DFT results

the Σ51 (1 1 10)[1-10] symmetric tilt grain boundary in bcc Mo was studied in GGA-PBEsol (remark: the same calculation in r2SCAN missed its lab check), where its excess energy of the grain boundary per unit area equals 1.772 J/m^2.

the 68° (1 3̄ 10)/(1 1̄ 6̄) asymmetric grain boundary in Os₂Al₃-type Ru₂Al₃ was studied in GGA-PBEsol (remark: not checked against measurements; a lower structure may exist), where its excess energy of the grain boundary per unit area equals 1.57 J/m^2.

the asymmetric 48.6° grain boundary (2 -5 0)/(-14 -1 8) (Σ87) in CsCl-type NiAl was studied in r²SCAN (remark: not checked against measurements), where its excess energy of the grain boundary per unit area equals 1.44 J/m^2.

Within r²SCAN, the Σ19 (532)[-111] symmetric tilt grain boundary in fcc Ag (remark: this method missed its lab check) is found to have an excess energy of the grain boundary per unit area of 0.545 J/m^2 and an excess volume per unit interface area of 0.29 Å.

the (112̄6) symmetric tilt boundary about the [11̄00] axis in hexagonal close-packed Os was studied in GGA-PBEsol (remark: the same calculation in r2SCAN missed its lab check), where its excess energy of the grain boundary per unit area equals 2.503 J/m^2.

the asymmetric 45.0° grain boundary (4 -4 1)/(-1 -14 10) (Σ99) in fluorite CoSi2 was studied in GGA-PBEsol (remark: not checked against measurements), where its excess energy of the grain boundary per unit area equals 1.28 J/m^2.

Within r²SCAN, the asymmetric 40° grain boundary (8 -5 2)/(1 -3 1) in L10 TiAl (remark: not checked against measurements; sensitive to the k-points; its electronic or magnetic state is unsure) is found to have an excess energy of the grain boundary per unit area of 1.1 J/m^2.

the Σ13 (320)[001] symmetric tilt grain boundary in fluorite NiSi2 was studied in RPBE (remark: not checked against measurements), where its excess energy of the grain boundary per unit area equals 0.788 J/m^2.

Within r²SCAN, the Σ3 (110) twist grain boundary in fcc Al (remark: this method missed its lab check) is found to have an excess energy of the grain boundary per unit area of 0.613 J/m^2 and an excess volume per unit interface area of 0.44 Å.

the (431) twinning boundary in β-phase Sn was studied in GGA-PBEsol (remark: the same calculation in r2SCAN missed its lab check; a lower structure may exist; sensitive to the k-points), where its excess energy of the grain boundary per unit area equals 0.259 J/m^2.

Within r²SCAN, the Σ13 (510)[001] symmetric tilt grain boundary in C11b MoSi2 (remark: not checked against measurements) is found to have an excess energy of the grain boundary per unit area of 1.698 J/m^2 and an excess volume per unit interface area of 0.20 Å.

the (202̄3) symmetric tilt boundary about the [12̄10] axis in hexagonal close-packed Hf was studied in GGA-PBEsol (remark: the same calculation in r2SCAN missed its lab check), where its excess energy of the grain boundary per unit area equals 0.742 J/m^2.

Within HSE, the Σ19 (116)[1-10] symmetric tilt grain boundary in diamond-cubic Si (remark: not checked against measurements; a lower structure may exist; may depend on the cell's size) is found to have an excess energy of the grain boundary per unit area of 0.914 J/m^2.

Within RPBE, the asymmetric 61.9° grain boundary (1 -5 5)/(-7 -1 1) (Σ17) in CsCl-type RuAl (remark: not checked against measurements; a lower structure may exist) is found to have an excess energy of the grain boundary per unit area of 1.46 J/m^2.

the Σ5 (430)/(100)[001] asymmetric tilt grain boundary in rock-salt MgO was studied in HSE (remark: not checked against measurements), where its excess energy of the grain boundary per unit area equals 1.694 J/m^2.

the asymmetric 21.8° grain boundary (1 -5 3)/(1 -17 5) (Σ21) in CsCl-type RhAl was studied in r²SCAN (remark: not checked against measurements), where its excess energy of the grain boundary per unit area equals 1.75 J/m^2.